Computed values

MACE-MPA-0 (machine-learned potential) run on CuPTe3 in P4_2/mnm, under biaxial strain of -2.25% in the (001) plane finished: total energy per atom referenced to zero strain = 1.978 meV per atom, average in-plane stress (tensile positive) = -0.571 GPa
MACE-MPA-0 (machine-learned potential) run on InRhU in P-62m, under biaxial strain of +1.5% in the (0001) plane finished: total energy per atom referenced to zero strain = 2.105 meV per atom, average in-plane stress (tensile positive) = 1.025 GPa
DFT-PBEsol run on InRu2Ta in Fm-3m, [110]–[001] shear strain: +2.25% finished: total energy per atom referenced to zero strain = 3.030 meV per atom, shear stress τ = 2.790 GPa
PET-OMat-S (machine-learned potential) run on 6H-zinc(II) sulfide, under biaxial strain of -1% in the (10-10) plane finished: total energy per atom referenced to zero strain = 1.666 meV per atom, average in-plane stress (tensile positive) = -1.331 GPa
rigid-ion Morse (force field) run on Cu2BaO2 in I4_1/amd, ε_[100] = +2%, uniaxial finished: total energy per atom referenced to zero strain = 1.562 meV per atom, applied uniaxial stress (σ > 0 for tension) = 1.517 GPa
PET-OMat-S (machine-learned potential) run on ilmenite-type zinc tin trioxide in R-3, [11-20]–[0001] shear strain: +1.5% finished: total energy per atom referenced to zero strain = 0.159 meV per atom, shear stress τ = 0.280 GPa
DFT-PBEsol run on AlIn3SbP2As in Ima2, (001) in-plane biaxial strain of +2%, no out-of-plane cell relaxation finished: total energy per atom referenced to zero strain = 8.314 meV per atom, average in-plane stress (tensile positive) = 2.394 GPa
PET-MAD-S 1.6 (machine-learned potential) run on RhSrNaF6 in P312, under biaxial strain of +1.6% in the (0001) plane finished: total energy per atom referenced to zero strain = 1.300 meV per atom, average in-plane stress (tensile positive) = 0.863 GPa
DFT-PBEsol run on Pb3Ge5Se2Te6 in Cm, ε_[100] = +0.5%, uniaxial finished: total energy per atom referenced to zero strain = 0.080 meV per atom, applied uniaxial stress (σ > 0 for tension) = 0.198 GPa
PET-OMAD-S (machine-learned potential) run on In2Sn7 in P-31m, -0.5% biaxial strain in the (0001) plane finished: total energy per atom referenced to zero strain = 0.264 meV per atom, average in-plane stress (tensile positive) = -0.330 GPa
MACE-MPA-0 (machine-learned potential) run on GaMn2VO6 in R3, under biaxial strain of -1.6% in the (0001) plane finished: total energy per atom referenced to zero strain = 5.255 meV per atom, average in-plane stress (tensile positive) = -4.957 GPa
DFT-PBEsol run on TlBiF6 in Fm-3m, ε_[001] = +1.2%, uniaxial finished: total energy per atom referenced to zero strain = 1.651 meV per atom, applied uniaxial stress (σ > 0 for tension) = 2.024 GPa
SG4 run on Al2Au5Ca2 in P4/mmm, under biaxial strain of -1% in the (100) plane finished: total energy per atom referenced to zero strain = 1.367 meV per atom, average in-plane stress (tensile positive) = -1.270 GPa
DFT-HSE06 run on L10 MnPt, ε_[100] = +0.75%, uniaxial finished: total energy per atom referenced to zero strain = 0.535 meV per atom, applied uniaxial stress (σ > 0 for tension) = 1.229 GPa
SevenNet-l3i5+D3(BJ) (machine-learned potential) run on YOI in R-3m, -1.2% biaxial strain in the (0001) plane finished: total energy per atom referenced to zero strain = 2.704 meV per atom, average in-plane stress (tensile positive) = -1.606 GPa
DFT (LDA) run on chalcopyrite copper gallium disulfide, under biaxial strain of -3.6% in the (110) plane finished: total energy per atom referenced to zero strain = 25.09 meV per atom, average in-plane stress (tensile positive) = -6.257 GPa
PET-OMAD-S (machine-learned potential) run on Ti2YS4I in P4/mmm, under biaxial strain of -1% in the (001) plane finished: total energy per atom referenced to zero strain = 3.255 meV per atom, average in-plane stress (tensile positive) = -2.167 GPa
PET-OMAD-S (machine-learned potential) run on Al12W2NbTi in Pmmm, ε_[100] = +1.5%, uniaxial finished: total energy per atom referenced to zero strain = 1.326 meV per atom, applied uniaxial stress (σ > 0 for tension) = 1.801 GPa
SevenNet-l3i5 (machine-learned potential) run on Cu2SrGeS4 in P3_221, +4.5% strain along [11-20], no Poisson relaxation finished: total energy per atom referenced to zero strain = 10.26 meV per atom, applied uniaxial stress (σ > 0 for tension) = 3.294 GPa
DFT-r2SCAN run on scheelite-type yttrium vanadate, under biaxial strain of -2.4% in the (100) plane finished: total energy per atom referenced to zero strain = 10.33 meV per atom, average in-plane stress (tensile positive) = -5.585 GPa
PET-MAD-S 1.6 (machine-learned potential) run on PbSiGe6 in I-4, -0.75% biaxial strain in the (110) plane finished: total energy per atom referenced to zero strain = 1.020 meV per atom, average in-plane stress (tensile positive) = -0.895 GPa
DFT-PBEsol run on Cu3Pd3In2SnSb in Pm, +1.5% biaxial strain in the (001) plane, other dimensions held (remark: doubtful) finished: total energy per atom referenced to zero strain = 5.968 meV per atom
rigid-ion Morse (force field) run on Ge2SnSiO8 in Pmmm, +2% strain along [001], no Poisson relaxation finished: total energy per atom referenced to zero strain = 5.920 meV per atom, applied uniaxial stress (σ > 0 for tension) = 9.415 GPa
PET-MAD-S 1.6 (machine-learned potential) run on D019 V3Sn in P63/mmc, -1.5% biaxial strain in the (0001) plane, other dimensions held finished: total energy per atom referenced to zero strain = 6.323 meV per atom, average in-plane stress (tensile positive) = -4.541 GPa